Calculated properties

formula  case  theory  remark  result
gas-phase reaction Cr(acac)3 → Cr(acac)2 + acac  acac: acetylacetonato  a collision-limit estimate on ωB97M-V//PBE0-D3(BJ)  not checked against measurements  log10 of an upper bound on the high-pressure rate constant in s⁻¹ at 200 °C -13.0; log10 of an upper bound on the high-pressure rate constant in s⁻¹ at 300 °C -7.0; log10 of an upper bound on the high-pressure rate constant in s⁻¹ at 400 °C -2.7
gas-phase reaction [GaMe2(vinyl)]2 → 2 GaMe2(vinyl)  -  a collision-limit estimate on ωB97M(2)//PBE0-D3(BJ)  not checked against measurements; at the collision or kT/h limit  log10 of an upper bound on the high-pressure rate constant in s⁻¹ at 200 °C 13.0
gas-phase reaction Ge(NMe2)3(OH) → Ge(NMe2)3 + OH  -  a collision-limit estimate on ωB97M-V//PBE0-D3(BJ)  not checked against measurements  log10 of an upper bound on the high-pressure rate constant in s⁻¹ at 200 °C -29.3; log10 of an upper bound on the high-pressure rate constant in s⁻¹ at 300 °C -21.1; log10 of an upper bound on the high-pressure rate constant in s⁻¹ at 400 °C -15.3
gas-phase reaction Zr(allyl)(NMe2)3 → Zr(NMe2)3 + allyl  -  a collision-limit estimate on CCSD(T)//PBE0-D3(BJ)  not checked against measurements; the program warned about an electronic state  log10 of an upper bound on the high-pressure rate constant in s⁻¹ at 200 °C -11.1; log10 of an upper bound on the high-pressure rate constant in s⁻¹ at 300 °C -5.9; log10 of an upper bound on the high-pressure rate constant in s⁻¹ at 400 °C -2.2
the gas-phase reaction WCl(NMe2)5 → W(NMe2)5 + Cl  -  a collision-limit estimate on ωB97M(2)//PBE0-D3(BJ)  not checked against measurements; the functionals disagree widely  log10 of an upper bound on the high-pressure rate constant in s⁻¹ at 200 °C -22.9; log10 of an upper bound on the high-pressure rate constant in s⁻¹ at 300 °C -16.0; log10 of an upper bound on the high-pressure rate constant in s⁻¹ at 400 °C -11.1
gas-phase reaction BH2(OtBu) → BH(OtBu) + H  -  a collision-limit estimate on r²SCAN-D4//PBE0-D3(BJ)  not checked against measurements  log10 of an upper bound on the high-pressure rate constant in s⁻¹ at 200 °C -28.3; log10 of an upper bound on the high-pressure rate constant in s⁻¹ at 300 °C -20.4; log10 of an upper bound on the high-pressure rate constant in s⁻¹ at 400 °C -14.8
gas-phase reaction InMe2Br → InMeBr + Me  -  a collision-limit estimate on ωB97M(2)//PBE0-D3(BJ)  not checked against measurements  log10 of an upper bound on the high-pressure rate constant in s⁻¹ at 200 °C -11.0; log10 of an upper bound on the high-pressure rate constant in s⁻¹ at 300 °C -5.8; log10 of an upper bound on the high-pressure rate constant in s⁻¹ at 400 °C -2.2
gas-phase reaction InMe2(acac) → InMe(acac) + Me  acac: acetylacetonato  a collision-limit estimate on CCSD(T)//PBE0-D3(BJ)  not checked against measurements  log10 of an upper bound on the high-pressure rate constant in s⁻¹ at 200 °C -12.1; log10 of an upper bound on the high-pressure rate constant in s⁻¹ at 300 °C -6.8; log10 of an upper bound on the high-pressure rate constant in s⁻¹ at 400 °C -3.0
gas-phase reaction BMe3(NMe3) → BMe3 + NMe3  -  a collision-limit estimate on ωB97M-V//PBE0-D3(BJ)  not checked against measurements; at the collision or kT/h limit  log10 of an upper bound on the high-pressure rate constant in s⁻¹ at 300 °C 13.1
gas-phase reaction MnCp(CO)2(NH3) → MnCp(CO)2 + NH3  -  a collision-limit estimate on r²SCAN-D4//PBE0-D3(BJ)  not checked against measurements; a ground state's spin is unsure  log10 of an upper bound on the high-pressure rate constant in s⁻¹ at 200 °C 6.0; log10 of an upper bound on the high-pressure rate constant in s⁻¹ at 300 °C 8.3; log10 of an upper bound on the high-pressure rate constant in s⁻¹ at 400 °C 9.8
gas-phase reaction AlH3(PH3) → AlH3 + PH3  -  a collision-limit estimate on PBE0-D3(BJ)  not checked against measurements  log10 of an upper bound on the high-pressure rate constant in s⁻¹ at 200 °C 8.8; log10 of an upper bound on the high-pressure rate constant in s⁻¹ at 300 °C 10.1; log10 of an upper bound on the high-pressure rate constant in s⁻¹ at 400 °C 10.9
the gas-phase reaction Ti(OSiMe3)4 → Ti(OSiMe3)3 + OSiMe3  -  a collision-limit estimate on ωB97M-V//PBE0-D3(BJ)  not checked against measurements  log10 of an upper bound on the high-pressure rate constant in s⁻¹ at 200 °C -29.9; log10 of an upper bound on the high-pressure rate constant in s⁻¹ at 300 °C -20.7; log10 of an upper bound on the high-pressure rate constant in s⁻¹ at 400 °C -14.3
the gas-phase reaction Si(NH2)(NMe2)3 → Si(NH2)(NMe2)2 + NMe2  -  a collision-limit estimate on CCSD(T)//PBE0-D3(BJ)  not checked against measurements  log10 of an upper bound on the high-pressure rate constant in s⁻¹ at 200 °C -25.0; log10 of an upper bound on the high-pressure rate constant in s⁻¹ at 300 °C -17.0; log10 of an upper bound on the high-pressure rate constant in s⁻¹ at 400 °C -11.4
gas-phase reaction Ti(MeCp)(OiPr)3 → Ti(MeCp)(OiPr)2 + OiPr  -  a collision-limit estimate on ωB97M(2)//PBE0-D3(BJ)  not checked against measurements  log10 of an upper bound on the high-pressure rate constant in s⁻¹ at 200 °C -21.6; log10 of an upper bound on the high-pressure rate constant in s⁻¹ at 300 °C -14.3; log10 of an upper bound on the high-pressure rate constant in s⁻¹ at 400 °C -9.1
gas-phase reaction Si(NMe2)3(OtBu) → Si(NMe2)3 + OtBu  -  a collision-limit estimate on ωB97M(2)//PBE0-D3(BJ)  not checked against measurements  log10 of an upper bound on the high-pressure rate constant in s⁻¹ at 200 °C -35.4; log10 of an upper bound on the high-pressure rate constant in s⁻¹ at 300 °C -25.6; log10 of an upper bound on the high-pressure rate constant in s⁻¹ at 400 °C -18.6
gas-phase reaction ZrCl3(OMe) → ZrCl2(OMe) + Cl  -  a collision-limit estimate on PBE0-D3(BJ)  not checked against measurements  log10 of an upper bound on the high-pressure rate constant in s⁻¹ at 200 °C -35.3; log10 of an upper bound on the high-pressure rate constant in s⁻¹ at 300 °C -26.0; log10 of an upper bound on the high-pressure rate constant in s⁻¹ at 400 °C -19.5
gas-phase reaction Mn(CO)4 → Mn(CO)3 + CO  -  a collision-limit estimate on ωB97M(2)//PBE0-D3(BJ)  not checked against measurements; the functionals disagree widely; far from the other functionals; a ground state's spin is unsure  log10 of an upper bound on the high-pressure rate constant in s⁻¹ at 200 °C -3.1; log10 of an upper bound on the high-pressure rate constant in s⁻¹ at 300 °C 0.8; log10 of an upper bound on the high-pressure rate constant in s⁻¹ at 400 °C 3.5
gas-phase reaction In(dmae) → In + dmae  dmae: 2-dimethylaminoethoxo  a collision-limit estimate on PBE0-D3(BJ)  not checked against measurements; spin-orbit coupling is treated only roughly  log10 of an upper bound on the high-pressure rate constant in s⁻¹ at 200 °C -21.4; log10 of an upper bound on the high-pressure rate constant in s⁻¹ at 300 °C -14.7; log10 of an upper bound on the high-pressure rate constant in s⁻¹ at 400 °C -10.0
gas-phase reaction CuCl(N2) → CuCl + N2  -  a collision-limit estimate on ωB97M(2)//PBE0-D3(BJ)  not checked against measurements  log10 of an upper bound on the high-pressure rate constant in s⁻¹ at 200 °C 3.3; log10 of an upper bound on the high-pressure rate constant in s⁻¹ at 300 °C 5.7; log10 of an upper bound on the high-pressure rate constant in s⁻¹ at 400 °C 7.4
gas-phase reaction [WOCl4]2 → 2 WOCl4  -  a collision-limit estimate on ωB97M-V//PBE0-D3(BJ)  not checked against measurements; at the collision or kT/h limit  log10 of an upper bound on the high-pressure rate constant in s⁻¹ at 200 °C 13.0
the gas-phase reaction Ir(EtCp)(chd) → Ir(chd) + EtCp  chd: 1,3-cyclohexadiene  a collision-limit estimate on ωB97M-V//PBE0-D3(BJ)  not checked against measurements  log10 of an upper bound on the high-pressure rate constant in s⁻¹ at 200 °C -37.4; log10 of an upper bound on the high-pressure rate constant in s⁻¹ at 300 °C -27.1; log10 of an upper bound on the high-pressure rate constant in s⁻¹ at 400 °C -19.9
the gas-phase reaction MoBr3 → MoBr2 + Br  -  a collision-limit estimate on ωB97M(2)//PBE0-D3(BJ)  not checked against measurements  log10 of an upper bound on the high-pressure rate constant in s⁻¹ at 200 °C -18.9; log10 of an upper bound on the high-pressure rate constant in s⁻¹ at 300 °C -12.6; log10 of an upper bound on the high-pressure rate constant in s⁻¹ at 400 °C -8.2
the gas-phase reaction WOBr4 → WOBr3 + Br  -  a collision-limit estimate on ωB97M-V//PBE0-D3(BJ)  not checked against measurements  log10 of an upper bound on the high-pressure rate constant in s⁻¹ at 200 °C -1.8; log10 of an upper bound on the high-pressure rate constant in s⁻¹ at 300 °C 1.6; log10 of an upper bound on the high-pressure rate constant in s⁻¹ at 400 °C 3.9
gas-phase reaction CH2I2 → CHI2 + H  -  a collision-limit estimate on r²SCAN-D4//PBE0-D3(BJ)  not checked against measurements  log10 of an upper bound on the high-pressure rate constant in s⁻¹ at 200 °C -24.8; log10 of an upper bound on the high-pressure rate constant in s⁻¹ at 300 °C -17.5; log10 of an upper bound on the high-pressure rate constant in s⁻¹ at 400 °C -12.3
gas-phase reaction SbH2I → SbH2 + I  -  a collision-limit estimate on CCSD(T)//PBE0-D3(BJ)  not checked against measurements  log10 of an upper bound on the high-pressure rate constant in s⁻¹ at 200 °C -6.6; log10 of an upper bound on the high-pressure rate constant in s⁻¹ at 300 °C -2.7; log10 of an upper bound on the high-pressure rate constant in s⁻¹ at 400 °C 0.0
gas-phase reaction [Li(OH)]2 → 2 Li(OH)  -  a collision-limit estimate on CCSD(T)//PBE0-D3(BJ)  not checked against measurements  log10 of an upper bound on the high-pressure rate constant in s⁻¹ at 200 °C -11.3; log10 of an upper bound on the high-pressure rate constant in s⁻¹ at 300 °C -6.4; log10 of an upper bound on the high-pressure rate constant in s⁻¹ at 400 °C -2.9
gas-phase reaction Sn(iBu)4 → Sn(iBu)3 + iBu  -  a collision-limit estimate on ωB97M-V//PBE0-D3(BJ)  not checked against measurements  log10 of an upper bound on the high-pressure rate constant in s⁻¹ at 200 °C -10.4; log10 of an upper bound on the high-pressure rate constant in s⁻¹ at 300 °C -4.9; log10 of an upper bound on the high-pressure rate constant in s⁻¹ at 400 °C -1.0
gas-phase reaction [Mo(OEt)5]2 → 2 Mo(OEt)5  -  a collision-limit estimate on ωB97M-V//PBE0-D3(BJ)  not checked against measurements; a ground state's spin is unsure  log10 of an upper bound on the high-pressure rate constant in s⁻¹ at 200 °C 6.5; log10 of an upper bound on the high-pressure rate constant in s⁻¹ at 300 °C 9.1; log10 of an upper bound on the high-pressure rate constant in s⁻¹ at 400 °C 10.9
gas-phase reaction AlMe2(SiH3) → AlMe2 + SiH3  -  a collision-limit estimate on CCSD(T)//PBE0-D3(BJ)  not checked against measurements  log10 of an upper bound on the high-pressure rate constant in s⁻¹ at 200 °C -15.6; log10 of an upper bound on the high-pressure rate constant in s⁻¹ at 300 °C -10.0; log10 of an upper bound on the high-pressure rate constant in s⁻¹ at 400 °C -6.0
gas-phase reaction GeH3(OtBu) → GeH2(OtBu) + H  -  a collision-limit estimate on ωB97M(2)//PBE0-D3(BJ)  not checked against measurements  log10 of an upper bound on the high-pressure rate constant in s⁻¹ at 200 °C -21.5; log10 of an upper bound on the high-pressure rate constant in s⁻¹ at 300 °C -14.8; log10 of an upper bound on the high-pressure rate constant in s⁻¹ at 400 °C -10.1
gas-phase reaction Si(tBu)(NMe2)3 → Si(NMe2)3 + tBu  -  a collision-limit estimate on r²SCAN-D4//PBE0-D3(BJ)  not checked against measurements  log10 of an upper bound on the high-pressure rate constant in s⁻¹ at 200 °C -9.8; log10 of an upper bound on the high-pressure rate constant in s⁻¹ at 300 °C -4.5; log10 of an upper bound on the high-pressure rate constant in s⁻¹ at 400 °C -0.7
gas-phase reaction Zr(MeCp)(OMe)3 → Zr(MeCp)(OMe)2 + OMe  -  a collision-limit estimate on r²SCAN-D4//PBE0-D3(BJ)  not checked against measurements  log10 of an upper bound on the high-pressure rate constant in s⁻¹ at 200 °C -27.1; log10 of an upper bound on the high-pressure rate constant in s⁻¹ at 300 °C -18.9; log10 of an upper bound on the high-pressure rate constant in s⁻¹ at 400 °C -13.2